Simulation summary

formula & case & method & remark & result \\
\hline
gaseous V(SH)2 & name: bis(sulfanyl)vanadium & ωB97M-V//ωB97X-D3(BJ) & not checked against measurements & adiabatic ionization energy 8.11 eV; vertical electron affinity 1.51 eV; adiabatic electron affinity 1.59 eV; anion vertical detachment energy 1.66 eV \\
gaseous GaEtCl2 & name: dichloro(ethyl)gallium & r²SCAN-D4//ωB97X-D3(BJ) & not checked against measurements & adiabatic ionization energy 9.43 eV; adiabatic electron affinity 1.25 eV; anion vertical detachment energy 2.35 eV \\
gaseous ZrF4(CO) & name: carbonyltetrafluorozirconium & ωB97M-V//ωB97X-D3(BJ) & not checked against measurements; DFT may falsely share the charge between the ion's pieces & adiabatic ionization energy (the cation is in loosely held pieces) 12.25 eV \\
gaseous Fe(CO)(NO) & name: carbonyl(nitrosyl)iron & PBE0-D3(BJ)//ωB97X-D3(BJ) & not checked against measurements; a ground state's spin is unsure & adiabatic ionization energy 7.27 eV \\
gaseous AlF3 & name: aluminium trifluoride & r²SCAN-D4//ωB97X-D3(BJ) & - & adiabatic ionization energy 13.76 eV \\
gaseous ZrCl2Br2 & name: dibromodichlorozirconium & B2GP-PLYP-D3(BJ)//ωB97X-D3(BJ) & not checked against measurements & adiabatic ionization energy 10.46 eV; vertical electron affinity 1.09 eV; adiabatic electron affinity 1.61 eV; anion vertical detachment energy 2.10 eV \\
gaseous c-C4HF7 & name: heptafluorocyclobutane & B2GP-PLYP-D3(BJ)//ωB97X-D3(BJ) & not checked against measurements & adiabatic ionization energy (the cation is rearranged) 11.08 eV; adiabatic electron affinity (the anion is much stretched) 0.35 eV; anion vertical detachment energy (the anion is much stretched) 3.04 eV \\
gaseous SSF & name: fluorosulfidosulfur & ωB97M-V//ωB97X-D3(BJ) & not checked against measurements & adiabatic ionization energy 9.18 eV \\
gaseous TiF3Cl & name: chlorotrifluorotitanium & PBE0-D3(BJ)//ωB97X-D3(BJ) & not checked against measurements & adiabatic ionization energy 12.04 eV; vertical electron affinity 1.20 eV; adiabatic electron affinity 2.00 eV; anion vertical detachment energy 2.82 eV \\
gaseous NHBr2 & name: dibromoamine & PBE0-D3(BJ)//ωB97X-D3(BJ) & not checked against measurements & adiabatic ionization energy 9.00 eV; vertical electron affinity 0.75 eV; adiabatic electron affinity (the anion is in loosely held pieces) 2.32 eV; anion vertical detachment energy (the anion is in loosely held pieces) 3.87 eV \\
gaseous c-Si5H10 & name: cyclopentasilane & r²SCAN-D4//ωB97X-D3(BJ) & - & adiabatic ionization energy 8.63 eV \\
gaseous YF2 & name: yttrium difluoride & PBE0-D3(BJ)//ωB97X-D3(BJ) & - & adiabatic ionization energy 6.49 eV \\
gaseous ReO & name: rhenium monoxide & r²SCAN-D4//ωB97X-D3(BJ) & not checked against measurements; a ground state's spin is unsure; lacks the spin-orbit correction & adiabatic ionization energy 8.22 eV; vertical electron affinity 1.51 eV; adiabatic electron affinity 1.62 eV \\
gaseous TiClI & name: chloroiodotitanium & ωB97M-V//ωB97X-D3(BJ) & not checked against measurements & adiabatic ionization energy 8.08 eV \\
gaseous Rh(CO)(CNMe) & name: carbonyl(methyl isocyanide)rhodium & ωB97M-V//ωB97X-D3(BJ) & not checked against measurements; a ground state's spin is unsure & adiabatic ionization energy 6.85 eV \\
gaseous IrOI2 & name: diiodooxoiridium & CCSD(T)//ωB97X-D3(BJ) & not checked against measurements; a ground state's spin is unsure & adiabatic ionization energy 8.65 eV \\
gaseous ZnMeF & name: fluoro(methyl)zinc & B2GP-PLYP-D3(BJ)//ωB97X-D3(BJ) & not checked against measurements & adiabatic ionization energy 10.64 eV \\
gaseous MnI(CO)5 & name: pentacarbonyliodomanganese & B2GP-PLYP-D3(BJ)//ωB97X-D3(BJ) & not checked against measurements; the double hybrid and the other functionals disagree & adiabatic ionization energy 9.39 eV \\
gaseous Mo(CO)2(NH3) & name: amminedicarbonylmolybdenum & ωB97M-V//ωB97X-D3(BJ) & not checked against measurements; unsure, as CCSD(T) disagrees; a ground state's spin is unsure & adiabatic ionization energy 6.05 eV \\
gaseous n-C3F7 & name: heptafluoropropyl radical & r²SCAN-D4//ωB97X-D3(BJ) & - & adiabatic ionization energy 9.19 eV \\
gaseous SiH & name: silylidyne radical & ωB97M-V//ωB97X-D3(BJ) & - & adiabatic ionization energy 7.73 eV; adiabatic electron affinity 1.13 eV \\
gaseous CF3O & name: trifluoromethoxy radical & B2GP-PLYP-D3(BJ)//ωB97X-D3(BJ) & not checked against measurements; DFT may falsely share the charge between the ion's pieces & adiabatic ionization energy (the cation is much stretched) 12.75 eV \\
gaseous SiI3 & name: triiodosilyl radical & B2GP-PLYP-D3(BJ)//ωB97X-D3(BJ) & - & adiabatic ionization energy 7.17 eV \\
gaseous WO(NMe2) & name: (dimethylamido)oxotungsten & B2GP-PLYP-D3(BJ)//ωB97X-D3(BJ) & not checked against measurements; a ground state's spin is unsure & adiabatic ionization energy 6.96 eV; adiabatic electron affinity 1.13 eV; anion vertical detachment energy 1.20 eV \\